Calculated properties

* columbium (Im-3m), Cd replacing Nb at the peak of the γ-surface path for a 1/2[1-11] displacement on (110): r2SCAN (remark: not checked against measurements) segregation energy at the site closest to the fault plane (negative = bound) 0.081 eV, change in fault energy per 1% of sites, estimated for a dilute random solid solution 14.1 mJ/m²
* aluminum monophosphide (F-43m), substitutional Ga on the Al site at the (111) intrinsic stacking fault, defect charge of 0: PBEsol on rescaled r²SCAN geometries (VASP) (remark: not checked against measurements) segregation energy at the site closest to the fault plane (negative = bound) 0.010 eV, minimum segregation energy among sites near the fault, negative if attractive 0.001 eV
* Ru (P63/mmc), Ru vacancy at the coherent twin boundary on (10-12): PBEsol on r²SCAN geometries (remark: not checked against measurements; the reference site may not be converged) segregation energy at the smaller site in the fault plane (negative = bound) -1.208 eV
* Ge (Fd-3m), As on Ge's site at the coherent twin boundary on (111), charge +1: HSE06 on r²SCAN geometries (VASP) (remark: not checked against measurements) segregation energy at the site closest to the fault plane (negative = bound) -0.026 eV
* scandium trialuminide (Pm-3m), Al-site Ga at the (111) superlattice intrinsic stacking fault, R = 1/3[-1-12]: PBEsol on r²SCAN geometries (remark: not checked against measurements) segregation energy at the site closest to the fault plane (negative = bound) -0.011 eV
* gold (Fm-3m), La replacing Au at the peak of the γ-surface path for a 1/6[11-2] displacement on (111): PBEsol on r²SCAN geometries (remark: not checked against measurements) segregation energy at the site closest to the fault plane (negative = bound) -0.230 eV
* wolfram (Im-3m), substitutional Be solute on the W site at a coherent (112) twin boundary: PBEsol on r²SCAN geometries (remark: not checked against measurements) segregation energy at the site closest to the fault plane (negative = bound) 0.244 eV, minimum segregation energy among sites near the fault, negative if attractive -0.264 eV
* carborundum (F-43m), aluminum at a substitutional silicon site at the extrinsic stacking fault on the (111) plane, defect charge of -1: r2SCAN (remark: not checked against measurements) dopant segregation energy at the site closest to the fault plane, taken from the side of the polar fault with the lower dopant energy, negative values meaning segregation is favored 0.051 eV, minimum segregation energy over sites near the planar fault, for the side of the polar fault on which the defect has the lower energy, negative if bound to the fault -0.017 eV
* boron nitride (F-43m), substitutional Ti solute on the B site at a coherent (111) twin boundary, ortho-twin, in the +1 charge state: r2SCAN (remark: not checked against measurements) dopant segregation energy at the site closest to the fault plane, taken from the side of the polar fault with the lower dopant energy, negative values meaning segregation is favored -0.057 eV, minimum segregation energy over sites near the planar fault, for the side of the polar fault on which the defect has the lower energy, negative if bound to the fault -0.394 eV
* titanium (P63/mmc), Cu substituting for Ti at the I2 intrinsic stacking fault on (0001): PBEsol on r²SCAN geometries (remark: not checked against measurements) segregation energy at the site closest to the fault plane (negative = bound) -0.099 eV, minimum segregation energy among sites near the fault, negative if attractive -0.145 eV
* aluminium (Fm-3m), substitutional Ni on the Al site at the (111) intrinsic stacking fault: r²SCAN (VASP) (remark: not checked against measurements) segregation energy at the site closest to the fault plane (negative = bound) 0.061 eV, minimum segregation energy among sites near the fault, negative if attractive -0.033 eV
* elemental rhodium (Fm-3m), substitutional S on the Rh site at the (111) intrinsic stacking fault: PBEsol on r²SCAN geometries (remark: not checked against measurements; a lower structure may be missing) segregation energy at the site closest to the fault plane (negative = bound) -0.161 eV
* single B-for-Si substitution 0.6 Å beneath the terminating Ni layer of δ-Ni2Si(100), crystal axes b, a, c in order of increasing length: BEEF-vdW on rescaled rev-vdW-DF2 geometries (remark: the same calculation in rev-vdW-DF2 missed its lab check on pure metals) energy of segregation from the corresponding site 3.5 Å deep to this site (negative if favorable) 0.29 eV
* iridium (Fm-3m), La replacing Ir at the peak of the γ-surface path for a 1/6[11-2] displacement on (111): RPBE on r²SCAN geometries (remark: not checked against measurements) segregation energy at the site closest to the fault plane (negative = bound) -0.709 eV
* one As atom filling a single Co vacancy 3.0 Å beneath the Co/Si-terminated (100) facet of CoSi: r²SCAN+rVV10 on rescaled rev-vdW-DF2 geometries (remark: the same calculation in rev-vdW-DF2 missed its lab check on pure metals; the slab may have a lower magnetic state; metastable, as a structure with a displaced host atom lies over 1 eV lower) energy of segregation from the corresponding site 4.3 Å deep to this site (negative if favorable) -0.97 eV
* metallic silver (Fm-3m), V_Ag at the maximum of the generalized stacking fault energy curve for 1/6[11-2] slip on (111): r2SCAN (remark: not checked against measurements) segregation energy at the site closest to the fault plane (negative = bound) -0.022 eV